Calculated properties

We ran r²SCAN+D3(BJ)-ATM on Sn3GeO8 (P-4m2) (+2% equibiaxial strain in (110)) and found that its E_strain is 6.542 meV/atom and its mean in-plane stress σ∥ (positive = tensile) is 4.081 GPa.

We ran r²SCAN-L on Ga3P2As (P3m1) (-3% equibiaxial strain in (0001)) and found that its E_strain is 25.24 meV/atom and its mean in-plane stress σ∥ (positive = tensile) is -6.390 GPa.

We ran PET-OMAD-S (machine-learned potential) on beta-mercury sulfide (F-43m) ([110]–[001] shear strain: +1.2%) and found that its E_strain is 0.285 meV/atom and its shearing stress (τ) is 0.286 GPa.

When cadmium cyanamide (R-3m) ([11-20]–[1-100] shear strain: +1.2%) is calculated with LDA, the E_strain is 0.178 meV/atom and the shearing stress (τ) is 0.381 GPa.

When RbMgTlF4 (I4mm) (-2.4% equibiaxial strain in (001)) is calculated with r²SCAN+D4, the E_strain is 6.858 meV/atom and the mean in-plane stress σ∥ (positive = tensile) is -2.977 GPa.

We ran LDA on Zn4SSe3 (I-42m) (+1% [001] uniaxial strain) and found that its E_strain is 0.357 meV/atom and its stress along the uniaxial loading direction (positive for tension) is 0.539 GPa.

When GaAl2As3 (I-4m2) ((110) in-plane biaxial strain of +2.4%, no out-of-plane cell relaxation) is calculated with r2SCAN, the E_strain is 13.22 meV/atom and the mean in-plane stress σ∥ (positive = tensile) is 3.709 GPa.

When AlBAs2 (P-4m2) (-0.8% uniaxial strain along [001]) is calculated with LDA, the E_strain is 0.585 meV/atom and the stress along the uniaxial loading direction (positive for tension) is -1.254 GPa.

When Rb3CuI2 (Immm) (+1.5% equibiaxial strain in (001)) is calculated with PBEsol, the E_strain is 1.020 meV/atom and the mean in-plane stress σ∥ (positive = tensile) is 0.243 GPa.

When In3GaP2As2 (Amm2) ([100]–[010] shear strain: +3.38%) is calculated with PBEsol, the E_strain is 1.899 meV/atom and the shearing stress (τ) is 0.705 GPa.

When indium nitride ([1-100]–[0001] shear strain: +3%) is calculated with r²SCAN+D3(BJ), the E_strain is 2.205 meV/atom and the shearing stress (τ) is 1.516 GPa.

We ran LDA on Mg4STe3 (Cm) (-2% equibiaxial strain in (001)) and found that its E_strain is 3.672 meV/atom and its mean in-plane stress σ∥ (positive = tensile) is -0.989 GPa.

We ran PET-OMAD-S+D3(BJ) (machine-learned potential) on double perovskite LiLa2NbO6 ([001]–[010] shear strain: +1.5%) and found that its E_strain is 0.547 meV/atom and its shearing stress (τ) is 0.930 GPa.

When CaMg2H6 (P4/mmm) (+1.6% equibiaxial strain in (110)) is calculated with PET-MAD-S 1.6 (machine-learned potential), the E_strain is 1.955 meV/atom and the mean in-plane stress σ∥ (positive = tensile) is 1.626 GPa.

When CdZn3SeTe3 (Amm2) (-0.5% equibiaxial strain in (010)) is calculated with r2SCAN, the E_strain is 0.416 meV/atom and the mean in-plane stress σ∥ (positive = tensile) is -0.467 GPa.

We ran MACE-MPA-0+D3(BJ) (machine-learned potential) on Ga3AlAs2Sb2 (Pmm2) (+1.6% biaxial strain in the (100) plane) and found that its E_strain is 4.760 meV/atom and its mean in-plane stress σ∥ (positive = tensile) is 1.825 GPa.

We ran Tersoff (force field) on SC16 gallium arsenide (Pa-3) (+1% [001] uniaxial strain) and found that its E_strain is 0.709 meV/atom and its stress along the uniaxial loading direction (positive for tension) is 1.110 GPa.

When CsRbNa2Ti2O6 (Amm2) (+3.6% uniaxial strain along [100]) is calculated with PBEsol, the E_strain is 11.60 meV/atom and the stress along the uniaxial loading direction (positive for tension) is 6.769 GPa.

When Cs4TlCl5 (I4) (+2.4% [100] uniaxial strain) is calculated with r²SCAN+SOC, the E_strain is 1.362 meV/atom and the stress along the uniaxial loading direction (positive for tension) is 0.446 GPa.

When InAl2N3 (I-4m2) (+1% biaxial strain in the (001) plane, other dimensions held) is calculated with MACE-MPA-0 (machine-learned potential), the E_strain is 2.870 meV/atom and the mean in-plane stress σ∥ (positive = tensile) is 3.707 GPa.

When BaVNiP2 (I-4m2) (-0.8% biaxial strain in the (110) plane) is calculated with SevenNet-0 (machine-learned potential), the E_strain is 1.130 meV/atom and the mean in-plane stress σ∥ (positive = tensile) is -1.194 GPa.

When Be2SeTe (I-42d) (+1.5% equibiaxial strain in (100)) is calculated with GFN1-xTB (tight binding), the E_strain is 4.078 meV/atom and the mean in-plane stress σ∥ (positive = tensile) is 2.216 GPa.

When cubic magnesium peroxide (+1.5% [001] uniaxial strain) is calculated with WC, the E_strain is 1.373 meV/atom and the stress along the uniaxial loading direction (positive for tension) is 3.042 GPa.

When Sr3PbO4 (Amm2) (+4.5% biaxial strain in the (100) plane) is calculated with r²SCAN+rVV10+SOC, the E_strain is 32.61 meV/atom and the mean in-plane stress σ∥ (positive = tensile) is 5.897 GPa.

We ran AM05 on AgBiOTe (P4/nmm) ([001]–[110] shear strain: +2.25%) and found that its E_strain is 1.084 meV/atom and its shearing stress (τ) is 0.754 GPa.

When MgHgBeS3 (Imm2) ((001) in-plane biaxial strain of -4.5%, no out-of-plane cell relaxation) is calculated with r²SCAN+rVV10, the E_strain is 42.76 meV/atom and the mean in-plane stress σ∥ (positive = tensile) is -8.071 GPa.

When CsRb2MgBr5 (Immm) (+0.75% equibiaxial strain in (100)) is calculated with mBEEF, the E_strain is 0.310 meV/atom and the mean in-plane stress σ∥ (positive = tensile) is 0.262 GPa.

When LiBeAs (P4/nmm) (+1.5% equibiaxial strain in (100)) is calculated with PBEsol, the E_strain is 2.697 meV/atom and the mean in-plane stress σ∥ (positive = tensile) is 2.070 GPa.

We ran PBEsol+SOC on K2CuIrH6 (P-3m1) (-0.5% equibiaxial strain in (0001)) and found that its E_strain is 0.117 meV/atom and its mean in-plane stress σ∥ (positive = tensile) is -0.278 GPa.

When SrMg2N2 (P-3m1) (+1% equibiaxial strain in (0001)) is calculated with PBEsol, the E_strain is 1.810 meV/atom and the mean in-plane stress σ∥ (positive = tensile) is 2.075 GPa.

When CdZn3Se4 (P-4m2) (-0.75% equibiaxial strain in (110)) is calculated with Stillinger-Weber (force field), the E_strain is 0.761 meV/atom and the mean in-plane stress σ∥ (positive = tensile) is -0.680 GPa.

When CsRbHOCl (P1) (+0.75% biaxial strain in the (001) plane) is calculated with PBEsol, the E_strain is 0.319 meV/atom and the mean in-plane stress σ∥ (positive = tensile) is 0.257 GPa.